compound & symmetry & case & method & remark & result & experimental value \\
\hline
ReMoTe4 & P-6m2 & P = 6 GPa & DFT (r2SCAN) & doubtful: the k-mesh, or the interpolation on it, may be too coarse & DOS at E_F 0.635 states/eV per atom & - \\
Bi2O5 & Cmmm & - & DFT-PBE & - & DOS at E_F 0.395 states/eV per atom & - \\
MoWSb2 & P-3m1 & - & PW91 & doubtful & DOS at E_F 0.459 states/eV per atom; average Fermi velocity 3.855 10⁵ m/s & - \\
AgMg3 & P63/mmc & - & PW91 & doubtful: the k-mesh, or the interpolation on it, may be too coarse & DOS at E_F 0.279 states/eV per atom & - \\
Ag2BaAs2 & I4/mmm & - & DFT (r2SCAN) & - & DOS at E_F 0.318 states/eV per atom & - \\
face-centered cubic platinum & - & - & DFT-PBE & - & DOS at E_F 1.867 states/eV per atom; average Fermi velocity 4.310 10⁵ m/s & - \\
Pd2CoSi6 & Immm & lattice fixed to that of CoNi2Si6 & DFT-PBE & - & DOS at E_F 0.122 states/eV per atom & - \\
CoBN2 & P-6m2 & lattice fixed to that of FeBN2 & r2SCAN+rVV10 & - & DOS at E_F 0.365 states/eV per atom; average Fermi velocity 5.926 10⁵ m/s & - \\
NiCoSi4 & R-3m & ε = +1.5% along [11-20], all other strain components zero & DFT-PBE & - & DOS at E_F 0.208 states/eV per atom; strain energy per atom 2.567 meV atom⁻¹; uniaxial normal stress (compression negative) 4.069 GPa & - \\
TiTa & Cmmm & -2.4% uniaxial strain along [100], other dimensions held & DFT-PBEsol & - & DOS at E_F 1.635 states/eV per atom; average Fermi velocity 3.862 10⁵ m/s; strain energy per atom 6.195 meV atom⁻¹; uniaxial normal stress (compression negative) -5.226 GPa & - \\
SnGe & P63mc & P = 0.5 GPa & DFT-PBE & - & DOS at E_F 0.020 states/eV per atom & - \\
Ge2Sn3Si3 & R3m & - & DFT-PBEsol & - & DOS at E_F 0.037 states/eV per atom & - \\
MoNbSe3S & P3m1 & (0001)-plane biaxial strain: +1.5% & rev-vdW-DF2 & - & DOS at E_F 0.536 states/eV per atom; strain energy per atom 6.080 meV atom⁻¹; mean biaxial stress (tension positive) 2.977 GPa & - \\
RuLaKO4 & I4mm & (001)-plane biaxial strain: +4.5%, cell clamped out of plane & DFT-PBE & - & DOS at E_F 1.147 states/eV per atom; strain energy per atom 49.86 meV atom⁻¹; mean biaxial stress (tension positive) 10.22 GPa & - \\
Pb2TlIr2 & P-3m1 & under uniaxial strain of +2.4% in the [0001] direction & DFT (r2SCAN) & - & DOS at E_F 0.320 states/eV per atom & - \\
vanadium nitride & P63/mmc & - & rSCAN & - & DOS at E_F 0.548 states/eV per atom; average Fermi velocity 2.442 10⁵ m/s; energy difference ΔE vs. the rock salt (B1) structure -75.33 meV atom⁻¹ & - \\
Ni3FeB4 & Pm & - & DFT-PBEsol & - & DOS at E_F 0.427 states/eV per atom; spin polarization P close to the Fermi level -8.51 %; largest local spin magnetic moment μ_spin 0.583 μB & - \\
RhRu & P2/m & - & DFT (LDA) & - & DOS at E_F 1.083 states/eV per atom & - \\
Sn2Ge3Pb3 & Pm & - & DFT-PBE & - & DOS at E_F 0.180 states/eV per atom & - \\
Ni2NbHf & P4/mmm & - & DFT-PBEsol & - & DOS at E_F 1.039 states/eV per atom & - \\
Al2Ga3Mn5 & C2/m & - & DFT-PBEsol & - & DOS at E_F 0.504 states/eV per atom; spin polarization P close to the Fermi level -34.15 %; largest local spin magnetic moment μ_spin 2.498 μB & - \\
NiAs-type manganese telluride & - & - & DFT-PBE & not the ground state & DOS at E_F 0.617 states/eV per atom; average Fermi velocity 4.050 10⁵ m/s; spin polarization P close to the Fermi level 7.25 %; largest local spin magnetic moment μ_spin 3.803 μB & ordered moment = 5 μB (NiAs type, for Mn) \\
L12 Ni3Fe & Pm-3m & under uniaxial strain of +1% in the [001] direction & WC & - & DOS at E_F 0.759 states/eV per atom; spin polarization P close to the Fermi level -60.67 %; largest local spin magnetic moment μ_spin 2.845 μB & unstrained Ni3Fe (Pm-3m): ordered moment = 3 μB (for Fe, ordered alloy, approximate value, neutron scattering) \\
MoTiS4 & P-6m2 & P = 6 GPa & r2SCAN+rVV10 & - & DOS at E_F 0.242 states/eV per atom & - \\